DFT results

formula & symmetry & theory & remark & result \\
\hline
orthorhombic Ta3GeC(130) surface & Cmcm & RPBE & - & DFT (RPBE) adsorption energy for H* -0.69 eV \\
monoclinic C4O2N10 & P2_1/c & r2SCAN+rVV10 & - & V/N 12.9 Å³ per atom \\
YSGG garnet & - & DFT-HSE06 & - & calculated bandgap energy 5.51 eV \\
tetragonal ZrZnAl2 & P4/mmm & r2SCAN+rVV10 & - & modulus of rigidity 88 GPa; E 210 GPa \\
BiGeTe3 & R-3 & r2SCAN+rVV10 & - & net spin moment 0.00 μ_B/atom \\
stannite Cu2HgSiTe4(001) surface & - & DFT-r2SCAN & on (001), O next to Cu, H to Te & r²SCAN barrier height E_b for dissociative chemisorption of gaseous H2O 1.32 eV; transition-state (TS) energy for H2O splitting at the r2SCAN level 1.318 eV \\
tetragonal NaLiS & P4/nmm & r2SCAN+rVV10 & - & heat of formation -1.41 eV atom⁻¹ \\
monoclinic Ac2OsO6(011) surface & P2_1/c & r2SCAN+rVV10 & - & E_surf 0.82 J/m² \\